Computed values

We ran r2SCAN meta-GGA on CaTiIrAl in P4/nmm (ε_biax = -1% in the (110) plane) and found that its lattice strain Δd/d_0 of the (110) planes is 0.804 %.
When Ta₂RhAuCo₂Cd₂ in P-4m2 (ε_biax = +3% in the (110) plane) is calculated with DFT (PBEsol), the lattice strain Δd/d_0 of the (110) planes is -2.400 %.